- gaseous Ti(NHMe)4, name: tetrakis(methylamido)titanium: B2GP-PLYP-D3(BJ)//ωB97X-D3(BJ) (remark: not checked against measurements) IE_v 7.94 eV, adiabatic ionization energy 7.13 eV, adiabatic electron affinity -0.01 eV, VDE of the anion 0.45 eV
- gaseous Ta(NEt)I3, name: (ethylimido)triiodotantalum: ωB97M-V//ωB97X-D3(BJ) (remark: not checked against measurements) IE_v 9.12 eV, adiabatic ionization energy 8.91 eV, adiabatic electron affinity 1.84 eV